clean Si<sub>0.75</sub>Ge<sub>0.25</sub>(001)-(2×1) at the in-plane lattice constant of Si (−1.0% strain), reaction P (adatom) + Si (top layer) → P (top layer) + Si (adatom) (an adatom's exchange into the top layer), 2.36 nm² surface cell
functional: transition-state theory on HSE06-D3(BJ)//r2SCAN+rVV10
remark: not checked against measurements; its electronic state is in doubt; one random arrangement of the alloy
log10 of the rate constant of crossing the barrier in s⁻¹ (400 °C): 4.7
log10 of the rate constant of crossing the barrier in s⁻¹ (600 °C): 6.7
log10 of the rate constant of crossing the barrier in s⁻¹ (800 °C): 8.0
log10 of the rate constant of crossing the barrier in s⁻¹ (1000 °C): 8.9

CCHCO adsorbed on Ir(211)
functional: rev-vdW-DF2
net Bader charge on the adsorbate: -0.54 e
work function change on adsorption (one adsorbate per 1.09 nm²): 0.27 eV
highest harmonic wavenumber of the adsorbate: 3006 cm-1

acetic acid adsorbed on amorphous Si3N4 with 4.3 NH2 and 4.3 NH per nm², molecular adsorption, coverage 0.86 nm⁻²
functional: r2SCAN+rVV10
remark: not checked against measurements; one small patch, and a learned potential made the glass; the surface is metastable, as it has a lower form
adsorption energy (negative if bound): -1.02 eV

surface step (CH<sub>3</sub>)<sub>3</sub>CN* + O* → CH<sub>3</sub>C(CH<sub>2</sub>)(CH<sub>3</sub>)N* + OH* on the (110) face of molybdenum
functional: rev-vdW-DF2
remark: not checked against measurements
reaction energy (each species adsorbed separately): 0.86 eV

bilayer of WSSe (S-W-Se from the bottom) on MoSSe (Se-Mo-S from the bottom) midway between AbA BaB and AbA CbC stacking, site letters run upward, cations lowercase and anions uppercase, layers constrained to equal in-plane lattice constants
functional: rev-vdW-DF2
remark: not checked against measurements; sensitive to the choice of valence shells
energy relative to AbA BaB stacking: 19.08 meV per unit cell
interlayer spacing between the facing atomic planes: 3.134 Å

Ru(0001), with a quarter layer of O in hcp hollows (2×2), Mo atom (bonded to 6 F, and to O of the surface) of intact adsorbed MoF6, coverage 0.99 per nm²
functional: r2SCAN on r2SCAN+rVV10 geometries
remark: partly dissociated, with a bond stretched by over 18%
Bader charge of Mo (ground state): 2.70 e
Bader charge of Mo (with the core hole, counting its charge): 2.27 e
adsorbate's gain of Bader electrons with the core hole (which overstates the charge transfer): 1.22

the aqueous cleavage of the Ga-O bond of Ga(OH)2(H2O)-OSi(OH)3 (a cluster model of a silicate of Ga) by OH⁻, 3 further explicit waters, etchant at 1 mol/L, hydrolysis
functional: PBE0-D3(BJ)/SMD//B3LYP-D4
remark: this method missed its lab check; the metal has fewer neighbors than in many solids, so may react far more easily than its film; the metal may hold too few waters; ωB97M-V's barriers on metals are below measured ones; forms with a further bridge, which can be much lower, were left out
Gibbs energy barrier at 25 °C (largest rise from the reactants or any minimum reached first): 61.1 kJ/mol
log10 of the Eyring rate per bond in s⁻¹ (25 °C, 1 mol/L of etchant): 2.1

bcc Mo(110) / bcc W(110) junction, bottom → top, ε<sub>max</sub> = 0.3%, close-packed rows ∥
functional: LAK + Landauer transport
remark: the same calculation in r2SCAN missed its lab check; an idealized interface
specific resistance: 0.387 fΩ m²
mean electron reflection probability (incident from the lower Mo): 41.5 %
mean electron reflection probability (incident from the upper W): 8.53 %
Landauer conductance per area: 0.6462 ×10¹⁵ S/m²

2H-AlN, antisite nitrogen on the aluminum sublattice (NAl), total magnetic moment 1 μB for q = -3 and 0 μB for q = -4, metastable configuration at q = -3
functional: HISS
remark: an unsure charge correction; one vibration describes it poorly; such values missed their lab check
Huang Rhys factor (charge -3, from the geometry of charge -4): 35
effective phonon energy (charge -3, along the -3/-4 configuration coordinate): 47 meV
Huang Rhys factor (charge -4, from the geometry of charge -3): 24
effective phonon energy (charge -4, along the -3/-4 configuration coordinate): 52 meV
emission width at 0 K (hole capture at charge -4): 0.47 eV

the reaction Ru(acac)3(g) + 15 SiHCl3(g) → RuSi(s) + 15/2 SiCl4(g) + 13/2 SiCl2(g) + 15/2 C2H2(g) + 7/2 H2(g) + 2 HCl(g) + 6 H2O(g), acac: acetylacetonate
functional: optB88-vdW//rev-vdW-DF2
remark: this method missed its lab check, putting depositions too far uphill
electronic reaction energy: 27.03 eV
reaction free energy with each gas at 1 bar (200 °C): 13.86 eV
reaction free energy with each gas at 1 bar (300 °C): 11.34 eV
reaction free energy with each gas at 1 bar (400 °C): 8.83 eV

bare amorphous InGaZnO4, Cl atom (bonded to Ta; Cl-Ta 2.26 Å; one of 2 alike) of intact adsorbed TaCl5, coverage 0.86 per nm²
functional: r2SCAN on r2SCAN+rVV10 geometries
remark: one small patch, and a learned potential made the glass; partly dissociated, with a bond stretched by over 18%; a bond of the surface opens
Bader charge of Cl (ground state): -0.47 e
Bader charge of Cl (with the core hole, counting its charge): 0.14 e
adsorbate's gain of Bader electrons with the core hole (which overstates the charge transfer): 0.20
range of the initial-state Cl 2p3/2 shifts over the like atoms (highest less lowest): 0.11 eV

a free-standing (010) film of 6 cation layers cut from monoclinic (P21/c) Hf0.5Zr0.5O2, Hf and Zr in alternate planes, with 1 NH3 taken up on each face per 27 Å² cell
functional: r2SCAN+rVV10
remark: not checked against measurements; sensitive to the arrangement of H
mean bond length of OH bound to 2 cations (at the face with the lower vacuum level): 2.16 Å
mean Bader charge of OH bound to 2 cations (at the face with the lower vacuum level): -0.70 e

clean Cu(111) single-crystal surface, ordered monolayer of the carboxylic acid C7H6O2 (R-COOH → RCOO* + ½ H2, R = phenyl), 3.64 molecules/nm², 1 per cell
functional: rev-vdW-DF2
remark: not checked against measurements
reaction energy per molecule (from the uncoated surface and the gas, negative if favourable): -0.88 eV
reaction energy per area (from the uncoated surface and the gas, negative if favourable): -3.2 eV/nm²
work function of the uncoated surface: 5.07 eV

sinoite (Si<sub>2</sub>N<sub>2</sub>O), fluorine-for-oxygen substitution paired with a nitrogen vacancy defect (FO–VN), charge +1, spin 1/2, about C1 symmetry, nucleus: O with 2 Si at 1.60 to 1.64 Å, 3.82 Å from the atom with the most spin
functional: r2SCAN on HSE06 geometries
remark: this charge is never the stable one; in a test radical the isotropic part was over 25% off the all-electron value
isotropic ¹⁷O hyperfine coupling a: -53.9 MHz
axial ¹⁷O hyperfine coupling b (A∥ = a + 2b): -5.74 MHz

wurtzite Ga0.75Sc0.25N with Gd on 12.5% of the cation sites, stress-free, one quasi-random Ga30Sc12Gd6N48 cell
functional: r2SCAN+rVV10
effective coordination number of N: 3.7
mean bond length of N: 2.009 Å

monoclinic ZrO<sub>2</sub> (P21/c) alloyed with La and Mo at 6.25% and 3.12% of the metal sites, respectively, unstressed, disorder represented by a single Zr<sub>29</sub>La<sub>2</sub>MoO<sub>64</sub> quasirandom cell
functional: r2SCAN+rVV10
mean Bader charge of La: 2.14 e
mean Bader charge of Zr: 2.68 e
mean Bader charge of Mo: 2.84 e
mean Bader charge of O: -1.33 e